Within r2SCAN meta-GGA, W in place of Sc at the Σ = 3 (112) symmetric tilt grain boundary (tilt axis [1-10]) in L1_2 Al3Sc (one solute per 1.64 nm² of boundary area) (remark: not checked against measurements) is found to have an energy of the solute at its most stable segregation site minus that on a substitutional site in bulk Al3Sc of -1.23 eV. Within RPBE, P replacing Al at the coincidence heterointerface of Al3Sc(111) and the N-terminated (0001) face of WC-prototype TaN (0.87 nm² of interface per solute atom, surface cell ratio 1:4, relative rotation 0°, residual TaN strain -1.6% / -1.6%) (remark: not checked against measurements; an idealized interface, with no sites tried inside the TaN) is found to have an energy of the solute at its most stable segregation site minus that on a substitutional site in bulk Al3Sc of -0.20 eV. Within r2SCAN meta-GGA, Mn incorporated on an interfacial Al lattice site in a commensurate Al3Sc(111)/Ti(0001) heterostructure (replacing aluminum 1.2 Å away from the interface, one solute atom every 0.87 nm², titanium strained -1.6% and -1.6% to fit a 1:4 ratio of surface cells at 0° rotation) (remark: not checked against measurements; an idealized interface, with no sites tried inside the Ti) is found to have a solute binding energy relative to a substitutional site in bulk Al3Sc, negative if bound of 0.25 eV.